Calculations on N diffusion along the coincidence interface of Ir(111) with two sheets of graphene (13:16 surface unit cell match, twist angle 13.9°, graphene strain -0.5% and -0.5%) with r²SCAN+rVV10 (remark: the same calculation in r2SCAN missed its lab check; an idealized interface) yield an energy change on segregation from the lowest-energy site in bulk Ir (negative if energetically favourable) of -3.03 eV.